Computed values

amorphous Si3N4 with 4.3 NH2 and 4.3 NH per nm², band of the antisymmetric deformation of CH3 bonded to N (12 modes per cell) at the reacting site after the step N-H* + Hf(NMe2)4 → N-Hf(NMe2)3* + HNMe2, 1.2 nm² cell by PBEsol (remark: not checked against measurements; one small patch, and a learned potential made the glass; the product may have lower forms) -> IR band intensity per simulation cell (electric field along the surface normal) 16 km/mol
Q³ α-cristobalite SiO2(101) surface (4.9 SiOH nm⁻²), band of the symmetric Zr-C stretch of CH bonded to two C and Zr (mixed with the skeletal bend at Zr bonded to five C, two N and O; one mode per cell) at the reacting site after the step O-SiMe3* + ZrCp(NMe2)3 → O-Zr(C5H5)(NMe2)2* + SiMe3(NMe2) (earlier: SiMe3(NMe2) binds at O-H and loses NMe2 as HNMe2), 1.6 nm² cell by rev-vdW-DF2 (remark: not checked against measurements; the product may have lower forms; less sure, as it couples to atoms that were held) -> IR band intensity per simulation cell (electric field along the surface normal) 2.5 km/mol
otherwise H-covered Si(111), band of the antisymmetric deformation of SiH3 bonded to Si (2 modes per cell) at the reacting site after the step Si2H6(g) → Si2H5* + H* (at two neighbouring top atoms (bare Si and bare Si)), 1.2 nm² cell by PBEsol (remark: not checked against measurements; the product may have lower forms) -> IR band intensity per simulation cell (electric field along the surface normal) 33 km/mol
(-111)-oriented monoclinic HfO2 with a bare surface, band of the antisymmetric Si-C stretch of CH3 bonded to Si (mixed with the rock of CH3 bonded to Si; 2 modes per cell) at the reacting site after the step SiMe3(NMe2) → SiMe3* + NMe2*, 1.3 nm² cell by rev-vdW-DF2 (remark: not checked against measurements; the product may have lower forms) -> IR band intensity per simulation cell (electric field along the surface normal) 0.2 km/mol